First-principles data

initially bare TiN(100), then modified (added Cl: 2.8 per nm²), recoil ejection of TiCl from the surface, kick along the outward normal to the group TiCl as a whole, which has 5 Ti-N bonds to the surface and whose Ti lies 2.31 Å below the highest atom, 0.71 nm² cell at 0 K by DFT (r2SCAN) (remark: not checked against measurements) => unrelaxed binding energy of TiCl (cost of removal as a neutral unit, all atoms fixed) 8.09 eV
Ge(100)-(2×1) in the aligned arrangement of SH and H, one of each per dimer, the SH all on the same side of the row, recoil ejection of H from the surface, kick along the outward normal to the H atom, which has 1 H-S bond to the surface and is outermost, 1.28 nm² cell at 0 K by PBEsol on r²SCAN geometries (remark: the same calculation in r2SCAN missed its lab check on differences between elements' cohesive energies) => rigid dissociation energy for loss of neutral H (no atoms relaxed) 3.73 eV
Cl-substituted α-quartz SiO2(0001) (9.7 geminal silanols nm⁻² before, 6.3 nm⁻² OH → Cl), recoil ejection of SiCl2 from the surface, kick along the outward normal to the group SiCl2 as a whole, which has 2 Si-O bonds to the surface and whose Si lies 3.86 Å below the highest atom, 1.44 nm² cell at 0 K by RPBE on r²SCAN geometries (remark: not checked against measurements) => unrelaxed binding energy of SiCl2 (cost of removal as a neutral unit, all atoms fixed) 8.78 eV
hydroxylated monoclinic HfO2(001), with 7.6 bridging OH per nm², then modified (OH replaced by F: 5.7 per nm²), recoil ejection of Hf from the surface, kick along the outward normal to the Hf atom, which has 4 Hf-O and 2 Hf-F bonds to the surface and lies 1.16 Å below the highest atom, 1.06 nm² cell at 0 K by HSE06 on r²SCAN geometries (remark: not checked against measurements) => rigid dissociation energy for loss of neutral Hf (no atoms relaxed) 25.60 eV